Simulation summary

- fcc Cu Σ3(111)[1-10] symmetrical tilt grain boundary with Bi solute, solute replacing Cu at 2.1 Å from the GB plane, coverage of 1 atom per 0.66 nm²: r2SCAN (remark: this method missed its lab check) segregation energy from a substitutional site in bulk Cu (negative if bound) 0.05 eV
- Zn at the Cu(111)/β-Si<sub>3</sub>N<sub>4</sub>(0001) coincidence interface, area per solute 0.50 nm², supercell with 9:1 surface cells, rotation angle 0°, in-plane strains in Si<sub>3</sub>N<sub>4</sub> of -0.3% and -0.3%: PBEsol (remark: not checked against measurements; an idealized interface, with no sites tried inside the Si3N4) segregation energy from a substitutional site in bulk Cu (negative if bound) (most stable site) -0.12 eV